Computed values

- Y2Ba2O5 in C2/m, no. 12: MACE-MPA-0 (machine-learned potential) bulk modulus B 97 GPa
- CuAg2Co in P4/mmm, no. 123: BEEF-vdW bulk modulus B 102 GPa
- InSeBr in P63mc: r²SCAN+D4 enthalpy of formation -0.9 eV atom⁻¹
- KCo2S2 in I4/mmm: r²SCAN enthalpy of formation -0.8 eV atom⁻¹
- Zr3Se2Te4 in P-3m1: HSE06+D3(BJ) density of states within about 0.2 eV of the Fermi energy 0.210 states/eV per atom, isotropic shear modulus μ (Hill approximation) 30.44 GPa, VRH-averaged elastic modulus E 72.19 GPa, elastic tensor component C11 94.55 GPa, elastic tensor component C12 16.23 GPa, elastic tensor component C13 15.57 GPa
- Sc2CI2 in R-3m, no. 166, started as C2/m: SCAN+rVV10 computed Eg 0.3 eV
- InZn2FeN in P4/mmm, no. 123: PET-OMat-S (machine-learned potential) (remark: not the ground state) enthalpy of formation 0.3 eV atom⁻¹
- BiTaK2Se6 in R3, no. 146: PBEsol computed Eg 0.0 eV
- NbTiO4 in C2/m, no. 12: SevenNet-0 (machine-learned potential) V/N 13 Å³/atom
- C10H9BrN2O in P-1, no. 2: r²SCAN+D3(BJ) reciprocal of the direction-averaged inverse hole effective mass 3.436 mₑ
- MnSn2O2Cl2 in C2/m, spins parallel: MS1 computed Eg 1.3 eV
- Eu2Zn7Al in P-4m2, -1% uniaxial strain along [110]: PBEsol lattice constant a 4.157 Å, c lattice constant 10.69 Å, volumetric mass density 7.089 g/cm^3, mean NN distance 2.630 Å, shortest Al nearest-neighbour distance 2.546 Å, distance from Al to its farthest first-shell neighbor 2.546 Å
- SrCaCu4O6 in Pmm2: MACE-MPA-0 (machine-learned potential) V/N 13 Å³/atom
- PuRu2 in Fd-3m: r²SCAN (remark: doubtful) computed Eg 0.0 eV; vs experimental value: band gap = 0 eV (MgCu2 type, metallic, no gap)
- ordered Mg0.4Cd0.2Zn0.4Se in I-4m2, no. 119, +3.6% uniaxial strain along [100], other dimensions held: HSE06 mean NN distance 2.558 Å, shortest Mg nearest-neighbour distance 2.580 Å, distance from Mg to its farthest first-shell neighbor 2.607 Å
- ordered PbZnSe1.75Te0.25 in P3m1, no. 156: PET-OMat-S (machine-learned potential) (remark: without LO-TO splitting) highest optical phonon frequency at Γ 197 1/cm
- SnTeS4 in P-1, +1% biaxial strain in the (100) plane: HSE06+D3(BJ) computed Eg 1.5 eV
- B6P5As in Cm, no. 8, +2.25% shear strain between [001] and [010]: r²SCAN reciprocal of the direction-averaged inverse hole effective mass 0.264 mₑ, strain energy 3.268 meV/atom, shear stress 3.888 GPa
- VPtSe2Te2 in Cm, spins parallel: rVV10 total magnetic moment per atom 0.2 μB per atom
- ordered InTe0.25S0.75 in P21, no. 4: vdW-DF-C09 reciprocal of the direction-averaged inverse hole effective mass 0.646 mₑ
- Ba3V2O8 in R-3m, +1% biaxial strain in the (0001) plane: PBEsol CBM effective mass 1.94 mₑ
- BaSr3Cd4Bi4S2 in Amm2: SevenNet-l3i5 (machine-learned potential) wavenumber of the lowest-lying optical phonon at the Brillouin zone centre (negative if imaginary) -67.01 1/cm
- Ru8W in I4/mmm, no. 139: HSE06 density of states within about 0.2 eV of the Fermi energy 0.829 states/eV per atom, isotropic shear modulus μ (Hill approximation) 182.1 GPa, VRH-averaged elastic modulus E 466.3 GPa, elastic tensor component C11 642.4 GPa, elastic tensor component C12 145.2 GPa, elastic tensor component C13 271.9 GPa
- cerium(III) oxyfluoride in P63/mmc, no. 194: r²SCAN density of states within about 0.2 eV of the Fermi energy 1.627 states/eV per atom, spin polarisation in the vicinity of the Fermi level 100 %, largest on-site spin moment 0.968 μB